PBE0-D3(BJ)/SMD//B3LYP-D4 gives scission of the Si–N bond in a corner Si(NH2)-NH moiety of the Si4(NH)6 cage, a molecular model of silicon nitride with H substituents at the remaining corners, by HF in an aqueous medium (3 additional explicit water molecules, 1 M etchant, direct pathway without adduct formation) (remark: this method missed its lab check; the change with temperature is unreliable; ωB97M-V's Si-N barriers are far below those from measured etch rates) a log10 of the Eyring rate constant per bond (s⁻¹) at 80 °C and 1 M etchant of 9.7.
ωB97M-V/SMD//B3LYP-D4 with no outer waters predicts that the aqueous conversion of [Ti(C3H4O3)(OH)2(H2O)2] (distorted octahedral, singlet, ligand bound by 1 alcohol O and 1 carboxyl O) to [Ti(C3H4O3)(OH)2(H2O)] (trigonal bipyramidal, singlet, ligand bound by 1 alcohol O and 1 carboxyl O) (balanced by liquid water; ligand, in any protonation state: L-lactate) (remark: not checked against measurements) has a ΔG⦵ at 25 °C of 7.3 kJ/mol.
HISS predicts that the H–H complex (H_i–H_i) in monoclinic hafnium dioxide (P2_1/c) (net spin moment: 1 μB for charge +1, 0 μB for charge 0, metastable defect configuration for charge 0) (remark: one charge is never the lowest (negative U); this method missed its lab check) has a (+/0) defect level above the top of the valence band of 6.24 eV and a donor ionization energy (+/0) of 0.34 eV.
r2SCAN+rVV10 gives the reaction Al(CH3COO)* + 2 F* → Al vacancy + AlF2(CH3COO)(g) at a top Al atom (originally bonded to 3 O and 3 F) on (0001) surface of fluorinated α-Al2O3, 15.3 F atoms/nm² (1.37 nm² surface cell) (remark: not checked against measurements) an E_des of the etch product of 3.67 eV.